Computed values

## ZrTi₄Mn [C2/m, No. 12]
r2SCAN results
lattice parameter a: 9.632 Å
cell length b: 4.482 Å
cell parameter along the c axis: 5.538 Å
cell angle beta (conventional cell): 122.4 deg

## Y₆FeTe₂ [P6̄2m, No. 189], Se_Te, site fraction 1/6
r2SCAN results
lattice parameter a: 8.296 Å
cell parameter along the c axis: 4.071 Å
mean dopant–neighbour distance over the 9 closest atoms: 3.202 Å
atomic volume change ΔΩ/Ω_0: -1.362 %

## O1-NiO₂, Zr_Ni, site fraction 1/9
r2SCAN+D3(BJ) results
lattice parameter a: 2.825 Å
mean dopant–neighbour distance over the 6 closest atoms: 2.071 Å
atomic volume change ΔΩ/Ω_0: 6.241 %

## 1T-SnSe₂, Au_Sn, site fraction 1/9
r2SCAN+rVV10 results
lattice parameter a: 3.881 Å
mean dopant–neighbour distance over the 6 closest atoms: 2.744 Å

## La₂AgIr₃Ge₄ [C222, No. 21]
r2SCAN results
lattice parameter a: 6.191 Å
cell length b: 6.199 Å
cell parameter along the c axis: 10.06 Å

## YAu₂Ga₂ [P4/nmm, No. 129]
r2SCAN results
lattice parameter a: 4.287 Å
cell parameter along the c axis: 10.64 Å
calculated density: 10.56 g/cm^3
average nearest-neighbor distance: 2.666 Å
minimum interatomic distance: 2.456 Å

## La₂FeAlO₆ [C2/m, No. 12], N_O (5-fold site), doped with 16.7% nitrogen
PBEsol results
lattice parameter a: 9.275 Å
cell length b: 5.427 Å
cell parameter along the c axis: 5.484 Å
mean dopant–neighbour distance over the 2 closest atoms: 1.882 Å
atomic volume change ΔΩ/Ω_0: -1.716 %

## Sc2Cu4Ga3Al [P-4m2]
r2SCAN results
lattice parameter a: 3.900 Å
cell parameter along the c axis: 10.31 Å

## LaAuAgGe2 [I-4m2]
r2SCAN results
lattice parameter a: 4.397 Å
cell parameter along the c axis: 10.79 Å

## In₂Al₈As₅Sb₅ [P1, No. 1], Sn_In (next to 3 As and 1 Sb), site fraction 1/4
r2SCAN results
lattice parameter a: 4.271 Å
cell length b: 7.371 Å
cell parameter along the c axis: 17.49 Å
atomic volume change ΔΩ/Ω_0: 0.488 %

## V₂Se₃ [P2₁/m, No. 11], Sb_Se (3-fold site), site fraction 1/18
r2SCAN results
lattice parameter a: 6.428 Å
cell length b: 3.361 Å
cell parameter along the c axis: 8.904 Å
mean dopant–neighbour distance over the 3 closest atoms: 2.656 Å
atomic volume change ΔΩ/Ω_0: 0.677 %

## Sc4TiN5 [I4/mmm]
r2SCAN results
lattice parameter a: 3.143 Å
cell parameter along the c axis: 22.16 Å
calculated density: 4.517 g/cm^3
average nearest-neighbor distance: 2.172 Å
minimum interatomic distance: 2.111 Å